DFT results

crystal, symmetry, system, method, volume [Å³/atom]
LaSnAlTiO6, F-43m, -, MACE-MPA-0 (machine-learned potential), 11.7
monoclinic ordered TiGe0.5Si1.5, #13, +2% biaxial strain in the (001) plane, PET-OMAD-S (machine-learned potential), 14.7